Computed values

HSE run on orthorhombic PdBaCl5 (Immm, No. 71) finished: theoretical minimum direct band gap = 1.12 eV
HSE run on CuV3O8 (Cm) finished: theoretical minimum direct band gap = 0.43 eV